Simulation summary

Formula; System; Functional; Principal ¹⁴N hyperfine value (smallest in size) [MHz]; Principal ¹⁴N hyperfine value (middle in size) [MHz]; Principal ¹⁴N hyperfine value (largest in size) [MHz]; Core-polarization part of the isotropic ¹⁴N hyperfine coupling [MHz]
wurtzite aluminum nitride; substitutional Zn on the Al site, charge 0, spin 1/2, about C3v symmetry, nucleus: N with 3 Al at 1.85 to 1.89 Å and 1 Zn at 1.97 Å, 3.3 Å from the atom with the most spin, mean of 3 alike; HSE06; -0.94; -0.99; 7.66; -2.77